First-principles data

compound	space group	system	functional	remark	result
elemental silicon (Si)	-	point defect Al_{Si}	r2SCAN with HSE06 band edges	-	unpaired electrons (charge 0) 1; unpaired electrons (charge -1) 0.00
CuMg5O6	C2/m	(131) surface, ending in CuMg5O6 over CuMg5O6, from the bulk band edges	hybrid DFT (HSE06)	-	ionization potential 5.48 eV
GeSeTe (Te fraction 0.125)	No. 62	random substitutional alloy	r2SCAN+rVV10	-	mean nearest neighbour distances (Ge–Se) 2.56 Å; mean nearest neighbour distances (Ge–Te) 2.74 Å
HfNi4P2 (hafnium nickel phosphide)	No. 136	isolated Cu solute atom	DFT (r2SCAN)	it replaces Ni; with a chemical potential of -0.34 eV for the replaced atom	heat of solution from its element 0.25 eV
Ti3Sb (titanium antimonide)	No. 223	isolated Si solute atom	DFT (r2SCAN)	it replaces Sb; with a chemical potential of -1.78 eV for the replaced atom	heat of solution from its element -1.66 eV
Ag2Ga2Se3Te	No. 5	point defect V_{Ga}	hybrid DFT (HSE06)	-	transition level above valence band (-2/-3) 1.11 eV; transition level below conduction band (-2/-3) 0.25 eV
Mg2OSe	No. 59	point defect Al_{Mg}, site 2b at 0.25 0.75 0.45, in the growth that favours it most	r2SCAN with HSE06 band edges	further charges may be stable	formation energy with Fermi level in mid gap 0.44 eV
O2ScSeY	No. 11	point defect V_{Sc}	r2SCAN with HSE06 band edges	-	zero phonon line (electron capture at charge -2) 2.40 eV; relaxation energy (electron capture at charge -2) 0.66 eV; mean phonon energy (electron capture at charge -2) 43 meV; lower bound on the Huang Rhys factor (electron capture at charge -2) 15.3; classical barrier to nonradiative capture (electron capture at charge -2) 1.13 eV; emission peak if radiative (electron capture at charge -2) 1.73 eV
α-stannous selenide	-	-	r2SCAN+rVV10 with HSE06 band edges	-	p type limit above valence band -0.48 eV; n type limit below conduction band -0.09 eV
monoclinic lanthanum orthotantalate	No. 14	point defect Zr_{La}, in the growth that favours it most	r2SCAN with HSE06 band edges	further charges may be stable	formation energy with Fermi level in mid gap -0.68 eV
rhombohedral lanthanum aluminium oxide	-	iron hopping between interstitial positions, 3+ charge state, unpaired electrons: 3	hybrid DFT (HSE06)	-	migration barrier (along [1 2 -1]) 1.96 eV
As2Ba2MnO2Zn2(1 0 1)	No. 139	top layer MnO, then As	DFT (r2SCAN)	-	work function 3.07 eV
intermetallic CeMgTl(10-10)	No. 189	top layer Ce, then Tl	DFT (r2SCAN)	-	work function 3.02 eV
BaCl2·H2O	No. 62	point defect O_{i}	r2SCAN with HSE06 band edges	-	unpaired electrons (charge +2) 0.00; unpaired electrons (charge +1) 1; unpaired electrons (charge 0) 0.00; unpaired electrons (charge -2) 0.00
SrCa4O5 (strontium calcium oxide)	No. 12	point defect Mn_{Ca}, site 4i at 0.4 0 0.6	r2SCAN with HSE06 band edges	-	transition level above valence band (+2/+1) 1.67 eV; transition level below conduction band (+2/+1) 3.49 eV; transition level above valence band (+1/0) 2.33 eV; transition level below conduction band (+1/0) 2.83 eV
α-Ta5Si3	I4/mcm	(101) surface, ending in Ta over Si	DFT (r2SCAN)	-	work function 4.15 eV
calcium scandium oxide (CaSc2O4)	No. 63	point defect V_{Sc}	r2SCAN with HSE06 band edges	further charges may be stable	unpaired electrons (charge +1) 0.00; unpaired electrons (charge -2) 1; unpaired electrons (charge -3) 0.00
intermetallic TiNiGa(10-10)	No. 189	top layer TiNiGa, then Ga and, on the other side, top layer Ga, then Ni	DFT (r2SCAN)	-	mean surface energy 2.19 J/m²; mean tensile surface stress averaged over directions 2.0 N/m
gallium mononitride (GaN)	-	In_{Ga}-Li_{Ga}	hybrid DFT (HSE06)	shallow levels aren't counted	highest stable charge 1 e; lowest stable charge -2 e
double perovskite strontium magnesium molybdenum oxide	No. 87	point defect Mg_{Mo}	r2SCAN with HSE06 band edges	further charges may be stable	transition level above valence band (-1/-2) 1.60 eV; transition level below conduction band (-1/-2) 1.94 eV; transition level above valence band (-2/-3) 1.75 eV; transition level below conduction band (-2/-3) 1.80 eV; transition level above valence band (-3/-4) 2.15 eV; transition level below conduction band (-3/-4) 1.40 eV
Ag2B2SSe3(2 1 0)	No. 5	top layer Se, then AgB2Se and, on the other side, top layer S, then Ag	DFT (r2SCAN)	-	mean surface energy 0.27 J/m²; empty surface states below conduction bottom 0.70 eV; mean tensile surface stress averaged over directions 0.7 N/m
tilasite (AsCaFMgO4)	-	point defect Cl_{O}, site 8f at 0.18 0.44 0.92	hybrid DFT (HSE06)	-	transition level above valence band (+1/-1) 4.14 eV; transition level below conduction band (+1/-1) 2.18 eV
orthorhombic disilicon dinitride oxide	-	lithium hopping between interstitial positions, 1+ charge state	hybrid DFT (HSE06)	this method missed its lab check	migration barrier (along [0 0 1]) 0.11 eV
Ruddlesden–Popper O7Sr3Ti2	No. 139	point defect Pm_{Sr}, site 4e at 0 0 0.18	r2SCAN with HSE06 band edges	Its formation energy is below zero at every Fermi level, so either the crystal takes up this defect in bulk, or a competing phase that would limit it isn't listed; 4f levels left out	transition level above valence band (+1/0) 3.44 eV; transition level below conduction band (+1/0) 0.00 eV